Simulation summary

Calculations on the surface reaction CF2O_ads → CF2_ads + O_ads on single-crystal Ir(100) with RPBE//rev-vdW-DF2 yield an energy of the transition state relative to the gas-phase reactant of 0.78 eV.

With RPBE//rev-vdW-DF2, we obtain for the splitting of adsorbed TaCl5 into adsorbed TaCl4 and one chlorine adatom on Si-terminated TaSi2(10-12) with silicon predeposited at an areal density of 11.8 atoms/nm² (1.53 nm² surface supercell) (remark: the top lies below the separated reactants or products) an energy of the transition state relative to the gas-phase reactant of -0.04 eV and an energy of the transition state less that on the clean surface, both relative to the gas of -0.22 eV.

With RPBE//rev-vdW-DF2, we obtain for the Si3H8* → SiH3SiH2SiH2* + H* step on Si-terminated CoSi2(111) at an acetylacetonate (acac) precoverage of 3.4 nm⁻² (1.49 nm² cell, acac: acetylacetonate) (remark: the layer has a lower arrangement that the search missed) an energy of the transition state relative to the gas-phase reactant of 2.74 eV.

Calculations on the surface reaction N2H4(ads) → 2 NH2(ads) on Rh(111) with PF3 preadsorbed at a coverage of 3.0 nm⁻² (1.01 nm² surface supercell) with rev-vdW-DF2 (remark: this method missed its lab check on clean surfaces' barriers; any barrier to entering the layer is left out) yield an energy of the transition state relative to the gas-phase reactant of -1.28 eV.

Calculations on the reaction Mo((CH3)3CN)2Cl2* → Mo(CH3C(CH2)(CH3)N)((CH3)3CN)Cl2* + H* on Mo(110) precovered with 14.3 Zn per nm² (1.75 nm² cell) with rev-vdW-DF2 (remark: this method missed its lab check on clean surfaces' barriers) yield an energy of the transition state relative to the gas-phase reactant of 0.34 eV.

With optB88-vdW//rev-vdW-DF2, we obtain for the step Ru(acac)3* → Ru(CH3C(O)CHC(CH2)O)(acac)2* + H* on the (10-15) face of ruthenium precovered by 5.9 Al atoms per nm² (1.69 nm² cell, acac: acetylacetonate) (remark: the same calculation in rev-vdW-DF2 missed its lab check on clean surfaces' barriers) an energy of the transition state relative to the gas-phase reactant of -2.71 eV.

With rev-vdW-DF2, we obtain for the reaction AlH(CH3)2* → Al(CH3)2* + H* on Al-terminated θ-CuAl2(001) precovered with 6.8 I per nm² (1.46 nm² cell) (remark: this method missed its lab check on clean surfaces' barriers; the surface itself rearranges; the layer rearranges into a higher form than its reference, and a lower one may exist; any barrier to entering the layer is left out) an energy of the transition state relative to the gas-phase reactant of -0.38 eV.

With RPBE//rev-vdW-DF2, we obtain for the reaction Ti(N(CH3)2)2Cl2* → Ti(CH3NCH2)(N(CH3)2)Cl2* + H* on Si-terminated C54-TiSi2(111) precovered with 7.3 CH3 per nm² (1.36 nm² surface supercell) (remark: the layer has a lower arrangement that the search missed; the surface itself rearranges; counts from the reactant's rearranged layer; may include a further rebuilding of the surface) an energy of the transition state relative to the gas-phase reactant of 2.50 eV.

Calculations on the reaction SiH2I2* → SiH2I* + I* on Co/Si-terminated CoSi(100) precovered with 2.6 acac per nm² (1.56 nm² cell, acac: acetylacetonate) with optB88-vdW//rev-vdW-DF2 (remark: the same calculation in rev-vdW-DF2 missed its lab check on clean surfaces' barriers) yield an energy of the transition state relative to the gas-phase reactant of -1.07 eV.

Calculations on the reaction Mo(N(CH3)2)4* → Mo(CH3NCH2)(N(CH3)2)3* + H* on Si-terminated tetragonal MoSi2(112) with rev-vdW-DF2 (remark: this method missed its lab check) yield an energy of the transition state relative to the gas-phase reactant of -1.94 eV.

With RPBE//rev-vdW-DF2, we obtain for the reaction AlCpI2* → AlI2* + (Cp)* on Al/Rh-terminated RhAl(110) (remark: the barrier may be far too high, as the path may not begin at the reactant's lowest pose; only an estimate, as no saddle converged) an energy of the transition state relative to the gas-phase reactant of -0.70 eV.

Calculations on the reaction HCl* → Cl* + H* on Si-terminated tetragonal WSi2(112) precovered with 7.2 N per nm² (1.24 nm² cell) with r²SCAN+rVV10//rev-vdW-DF2 (remark: the same calculation in rev-vdW-DF2 missed its lab check on clean surfaces' barriers; the saddle has no imaginary mode on a rigid slab; the surface itself rearranges; any barrier to entering the layer is left out) yield an energy of the transition state relative to the gas-phase reactant of -0.15 eV.

With rev-vdW-DF2, we obtain for the dissociation SiHCl3* → SiHCl2* + Cl* on the mixed Ni/Si-terminated NiSi(111) surface precovered with 1.9 dmap per nm² (1.54 nm² cell, dmap: 1-dimethylamino-2-propoxide) (remark: this method missed its lab check on clean surfaces' barriers; the layer has a lower arrangement that the search missed; any barrier to entering the layer is left out; the saddle is mainly another motion than the bond's breaking) an energy of the transition state relative to the gas-phase reactant of 0.05 eV.